Simulation summary

Compound  Case  Functional  Remark  Log10 of the equilibrium fractional coverage by the intact molecule, ignoring reactions (250 °C)
a-SiO2 (4.1 OH/nm²)  RuO4 adsorbed on a full inhibitor layer of acetic acid (bound by AcOH + OH* → C2H3O2* + H2O; 3.4 per nm²), lateral cell area 1.45 nm², under 10 Pa of gas  transition-state theory on HSE06-D3(BJ)//r2SCAN+rVV10  not checked against measurements; one patch of a glass that a learned potential made; the slab has a lower form; with estimated vibrations  -6.6
bare TiN(100) slab  SiH3(NSi2H6) adsorbed, lateral cell area 1.16 nm², under 10 Pa of gas  transition-state theory on optB88-vdW//r2SCAN+rVV10  not checked against measurements  -1.6
clean Cu(111) surface  (cyclopentadienyl)tris(dimethylamido)hafnium adsorbed on a full inhibitor layer of butylamine (bound by BuNH2 → C4H10N* + ½ H2; 6.1 per nm²), lateral cell area 1.48 nm², under 10 Pa of gas  transition-state theory on optB88-vdW//r2SCAN+rVV10  not checked against measurements; with estimated vibrations  -9.7
clean Mo(110) surface  tricarbonyl(cycloheptatriene)molybdenum adsorbed on a full inhibitor layer of butanal (bound by butanal → C4H7O* + ½ H2; 5.9 per nm²), lateral cell area 1.54 nm², under 10 Pa of gas  transition-state theory on rev-vdW-DF2//r2SCAN+rVV10  not checked against measurements; with estimated vibrations  -10.4
clean Ru(0001) surface  methoxo(methyl)bis(methylcyclopentadienyl)hafnium adsorbed on a full inhibitor layer of ethanol (bound by EtOH → C2H5O* + ½ H2; 5.7 per nm²), less one molecule per cell,, lateral cell area 1.57 nm², under 10 Pa of gas  transition-state theory on optB88-vdW//r2SCAN+rVV10  not checked against measurements; with estimated vibrations  -7.6
a-HfO2 (6.7 OH/nm²)  H2O adsorbed on a full inhibitor layer of hexanethiol (bound by HexSH + OH* → C6H13S* + H2O; 4.2 per nm²), lateral cell area 1.19 nm², under 10 Pa of gas  transition-state theory on HSE06-D3(BJ)//r2SCAN+rVV10  r2SCAN+rVV10 missed its lab check on layers' densities and losses; one patch of a glass that a learned potential made  -6.4
Si(110), with one H on each top Si atom  aniline adsorbed, 1.25 nm² cell, gas at 10 Pa  transition-state theory on r2SCAN+rVV10  not checked against measurements  -8.5
amorphous Al2O3 with 7.2 OH per nm²  bis(tert-butylimido)bis(dimethylamido)molybdenum adsorbed on a full inhibitor layer of butylphosphonic acid (bound by BuPO3H2 + OH* → PC4H10O3* + H2O; 5.4 per nm²), less one molecule per cell,, 1.11 nm² cell, gas at 10 Pa  transition-state theory on optB88-vdW//r2SCAN+rVV10  not checked against measurements; crowded by its periodic images; one patch of a glass that a learned potential made; the reference layer relaxed to a lower form; the slab has a lower form; with estimated vibrations  -4.4
a-Ta2O5 (4.7 OH/nm²)  tetrakis(ethylmethylamido)hafnium adsorbed, lateral cell area 1.27 nm², under 10 Pa of gas  transition-state theory on rev-vdW-DF2//r2SCAN+rVV10  not checked against measurements; crowded by its periodic images; one patch of a glass that a learned potential made; the slab has a lower form  -2.7
Si0.5Ge0.5(100)-(2×1) with the dangling bond of each dimer atom saturated by one H  GeH4 adsorbed, lateral cell area 1.22 nm², under 10 Pa of gas  transition-state theory on ωB97M-V//r2SCAN+rVV10  not checked against measurements; one random arrangement of the alloy  -7.9
hydroxylated (-111) surface of monoclinic ZrO2, with 4.5 bridging OH groups per nm²  MoOF4 adsorbed, lateral cell area 1.33 nm², under 10 Pa of gas  transition-state theory on rev-vdW-DF2//r2SCAN+rVV10  not checked against measurements; includes a rearrangement of the surface  0.0
clean W(110) surface  HfCl4 adsorbed on a full inhibitor layer of ethanethiol (bound by EtSH → C2H5S* + ½ H2; 6.1 per nm²), less one molecule per cell,, lateral cell area 1.48 nm², under 10 Pa of gas  transition-state theory on rev-vdW-DF2//r2SCAN+rVV10  not checked against measurements; it binds more strongly between the inhibitors; rates may be too high at low temperature; with estimated vibrations  -10.1